When Ti2Nb2VB6 (Cmmm, No. 65) is calculated with DFT-r2SCAN, the ΔE_f is -0.86 eV/atom. When Ba2Pt2Zn (Immm, No. 71) is calculated with DFT-r2SCAN, the ΔE_f is -0.74 eV/atom. We ran r2SCAN+rVV10 on RbAg2CuBr4 (Pmn2_1, No. 31) and found that its ΔE_f is -0.75 eV/atom. When La3Al2Si4 (C2/m, No. 12) is calculated with DFT-r2SCAN, the ΔE_f is -0.70 eV/atom. When beryllium dichloride (BeCl2) (I4_1/acd, No. 142) is calculated with DFT-r2SCAN, the ΔE_f is -1.65 eV/atom. Experimentally, BeCl2 (phase not stated) has a formation enthalpy of -118.25 kcal/mol (single crystal, 298 K, solution calorimetry in HCl). We ran DFT-r2SCAN on W3Al4Ge2 (C2, No. 5) and found that its ΔE_f is -0.09 eV/atom. We ran DFT-r2SCAN on nickel digermanide (NiGe2) (Cmce, No. 64) and found that its ΔE_f is -0.09 eV/atom. When MnFe14Ge (Cmmm, No. 65) is calculated with DFT-r2SCAN, the ΔE_f is 0.00 eV/atom. We ran r2SCAN+rVV10 on Pr7AlBr12 (R-3, No. 148) and found that its ΔE_f is -1.80 eV/atom. When FeNiP6 (C2/m, No. 12) is calculated with DFT-r2SCAN, the ΔE_f is -0.40 eV/atom. We ran DFT-r2SCAN on MnFe2P (I-4, No. 82) and found that its ΔE_f is -0.29 eV/atom. We ran DFT-r2SCAN on MnPt6Cu (P4/mmm, No. 123) and found that its ΔE_f is -0.33 eV/atom. When Ba2Ca2Bi2O (I4/mmm, No. 139) is calculated with r2SCAN+rVV10, the ΔE_f is -1.81 eV/atom. We ran DFT-r2SCAN on Ca3Si2As4 (P2_1/c, No. 14) and found that its ΔE_f is -0.99 eV/atom. When TiCuSb (I4/mmm, No. 139) is calculated with DFT-r2SCAN, the ΔE_f is -0.27 eV/atom. We ran DFT-r2SCAN on TiAgAuZn (F-43m, No. 216) and found that its ΔE_f is -0.21 eV/atom. We ran r2SCAN+rVV10 on KTlPb2Cl6 (R3, No. 146) and found that its ΔE_f is -1.54 eV/atom. When AgCrIO6 (P-31c, No. 163) is calculated with DFT-r2SCAN, the ΔE_f is -0.86 eV/atom. When La2Y3In4 (P2_1/c, No. 14) is calculated with DFT-r2SCAN, the ΔE_f is -0.64 eV/atom. When Cu3Ga2(SeO3)6 (P21/c) is calculated with DFT-r2SCAN, the ΔE_f is -1.02 eV/atom. We ran DFT-r2SCAN on MgFeRh4Ga2 (P4/mmm, No. 123) and found that its ΔE_f is -0.67 eV/atom. We ran r2SCAN+rVV10 on C8H15B9O2Ru (P21) and found that its ΔE_f is -0.15 eV/atom. When Ca2MnRh3Ge4 (P-4m2, No. 115) is calculated with DFT-r2SCAN, the ΔE_f is -0.66 eV/atom. When LiSr2BiO (P4/mmm, No. 123) is calculated with DFT-r2SCAN, the ΔE_f is -1.73 eV/atom. We ran DFT-r2SCAN on ordered In0.75Ga0.25Sn (P4/mmm, No. 123) and found that its ΔE_f is 0.14 eV/atom. We ran r2SCAN+rVV10 on KYGeS3 (P2_1/m, No. 11) and found that its ΔE_f is -1.53 eV/atom. When BaYCoMnO5 (Cm, No. 8) is calculated with r2SCAN+U, the ΔE_f is -2.62 eV/atom. When Zr2AgIn (I4/mmm, No. 139) is calculated with DFT-r2SCAN, the ΔE_f is -0.23 eV/atom. We ran DFT-r2SCAN on BaRh2O6 (P-31m, No. 162) and found that its ΔE_f is -1.32 eV/atom. When Y2MgAl (P4/mmm) is calculated with DFT-r2SCAN, the ΔE_f is -0.30 eV/atom. We ran r2SCAN+rVV10 on RbK5I6 (C2/m, No. 12) and found that its ΔE_f is -1.70 eV/atom. When C12H14Cl2N2 (Pnnm) is calculated with r2SCAN+rVV10, the ΔE_f is -0.13 eV/atom.